Calculated properties

With r2SCAN+rVV10, we obtain for polar orthorhombic (Pca21) Hf0.5Zr0.5O2 with Ce on 6.25% of the cation sites ((001) film at -2% biaxial strain, one quasi-random Hf15Zr15Ce2O64 cell, uniform polarization reversal with oxygen crossing the cation planes, through Pbcm) (remark: this method missed its lab check; real films switch at far lower fields) an intrinsic Ec from the steepest slope of the path (forward) of 17.6 MV/cm and an intrinsic coercive field for backward switching, from the steepest slope of the energy path of 17.4 MV/cm.

With r2SCAN + T-matrix, we obtain for Pd_{Si} in zinc-blende GeSi in F4̄3m (ordered model, charge q = 0) (remark: not checked against measurements; rough, as its electronic state depends on the k-points; the real, disordered material conducts heat much less well; rough, as an atom is too loosely held to be harmonic) a resonant frequency of phonon–defect scattering of 0.37 THz.